HfWN2 in No. 156 by DFT (PBEsol) → average volume per atom 12.9 Å3/atom
Pt2PdNiSi4 in Pm by PET-OMat-S (machine-learned potential) → heat of formation -0.57 eV per atom
MgZn3P2S in P4/mmm by DFT-LDA → average volume per atom 18.0 Å3/atom
alpha-NaS by HSE06@PBE → theoretical minimum vertical band gap 2.756 eV
Cd3HgZn2Te6 in Cm by HSE06@PBE → theoretical bandgap 1.12 eV
YInO3 in No. 161 by WC → m_e* 0.38 m_e
Ge, sheet by DFT (PBE) → mean nearest-neighbor separation 2.377 Å, thickness t measured between outermost atomic centres 0.000 Å, lattice parameter along the a axis 4.116 Å, mean distance d_avg of the 3 nearest atoms from the Ge site 2.377 Å
ScTaO4 in No. 36 by DFT (PBE) → average volume per atom 13.1 Å3/atom
BiSbTe3, 2D form by DFT (PBE) → electron affinity (EA) 4.47 eV
Mg2SiGeO6 in No. 146 by AM05 → theoretical bandgap 3.17 eV
Sc5TiN6 in P-3m1 by DFT (r2SCAN) (remark: doubtful: it includes the strain energy of another functional's geometry) → heat of formation -2.17 eV per atom
BaSnHf2O6 in No. 38, uniaxial ε_[100] = +1.5%, ε_⊥ = 0 by DFT (PBE) → theoretical bandgap 3.43 eV
BaBi2Mn2O8 in No. 148 by PBE+U → heat of formation -1.82 eV per atom
TaMoS4, 2D form, -0.8% equibiaxial in-plane strain by DFT (PBEsol) → DOS within ~0.2 eV of E_F 0.469 states/eV per atom, total energy per atom referenced to zero strain 2.224 meV/atom, mean in-plane stress (σ_xx + σ_yy)/2 (negative in compression) -1.302 N/m
NaLiMg2F6 in No. 38, under an applied pressure of 2.5 GPa by DFT-LDA → average volume per atom 9.7 Å3/atom
CoMg2 in P-3m1, on the lattice of CoAl2 by DFT (PBE) → DOS within ~0.2 eV of E_F 0.672 states/eV per atom, mean Fermi velocity ⟨v_F⟩ 3.441 10⁵ m/s, spin polarisation of the electronic states near the Fermi level -37.29 %, maximum spin magnetic moment on a single atom 0.962 μ_B